AgCoF4 in No. 12 / r2SCAN+U / total magnetic moment per atom 0.0 μB/atom
MnV2O6 in P-31m / r2SCAN+U / total magnetic moment per atom 0.0 μB/atom
AcZrRuO6 in P312 / r²SCAN / total magnetic moment per atom 0.0 μB/atom
La3NiPt in No. 12 / r²SCAN / total magnetic moment per atom 0.1 μB/atom
Mn3FeAs2 in No. 72 / r²SCAN / total magnetic moment per atom 0.0 μB/atom
Sc5HfIn2 in No. 55 / r²SCAN / total magnetic moment per atom 0.5 μB/atom
TiFe6Al6 in No. 71 / r²SCAN / total magnetic moment per atom 0.9 μB/atom
V4Ga5Al in P4/m / r²SCAN / total magnetic moment per atom 0.0 μB/atom